According to DFT-HSE06, Al on La's site next to Hf on La's site in hexagonal La2O3 (P-3m1) has a binding energy of the complex for Fermi level in the middle of the gap (energy released on pairing) of 0.34 eV and a binding energy of the complex for Fermi level at the conduction band minimum (energy released on pairing) of 0.05 eV.
According to DFT-r2SCAN, the (100) surface of CeOs4B4 (P42/n) (ending in B over B and Os) has a shift of the outer B atoms toward the vacuum, relative to the slab midplane of -0.30 Å.